DFT results

formula, space group, theory, result
YCo4As2, P4_2/mnm, r2SCAN meta-GGA, average volume per atom 14.2 Å3/atom
KLaTe2, R-3m, r²SCAN+rVV10, average Bader volume of K 22.6 Å³; average Bader volume of La 23.9 Å³; average Bader volume of Te 53.5 Å³
Ba3AmRu2O9, P63/mmc, r2SCAN meta-GGA, absolute local spin moment on Am including SOC 4.65 μB; absolute local spin moment on Ru including SOC 1.21 μB; net spin magnetisation including spin-orbit coupling 0.84 μB per formula unit
NaHS3, P2_1, r2SCAN meta-GGA, formation energy -0.45 eV atom⁻¹
Mg3RhIn, C2/m, r2SCAN meta-GGA, "color coordinate L* 79; CIELAB a* (+ red, − green) 0.00; b* -2; colour coordinate C* (CIELAB) 2"
SrZn2P2, P-3m1, r2SCAN meta-GGA, ΔE(VB1–VB2) 0.00 eV
Bi8Se3, R-3m, r²SCAN+rVV10, imaginary dielectric function ε2 (interband only) at 0.5 eV 44; imaginary dielectric function ε2 (interband only) at 0.75 eV 31; imaginary dielectric function ε2 (interband only) at 1 eV 28; imaginary dielectric function ε2 (interband only) at 1.25 eV 25; imaginary dielectric function ε2 (interband only) at 1.5 eV 25; imaginary dielectric function ε2 (interband only) at 2 eV 32
Y2Ni7, R-3m, r2SCAN meta-GGA, fractional change in magnetic moment per fractional change in volume 2.22; modulus of hydrostatic compression 150 GPa
AgTeO2(NO3), Pbcn, r2SCAN meta-GGA, B/G ratio 3.43; P-wave velocity VP 3.69 km/s; transverse sound velocity 1.69 km/s; mean sound speed 1.91 km/s; θD 241 K; κ_min 0.71 W/(m·K)
Ca2Mg3Cu2, Cmmm, r2SCAN meta-GGA, elastic constant C11 53.8 GPa; elastic constant C12 32.9 GPa; elastic constant C13 34.8 GPa; elastic constant C22 64.5 GPa; elastic constant C23 24.2 GPa; elastic constant C33 45.3 GPa
C2H8CaO6P2, C2/c, r²SCAN+rVV10, principal EFG component Vzz at the P site 4.43 ×10²¹ V/m²; ηQ(P) 0.40
V2MnRh9, P4/mmm, r2SCAN meta-GGA, G-modulus 148 GPa; Young's modulus 372 GPa; negative ratio of transverse to axial strain 0.25; ρ_calc 11.1 g/cm^3; modulus of hydrostatic compression 252 GPa; universal anisotropy index A^U 0.40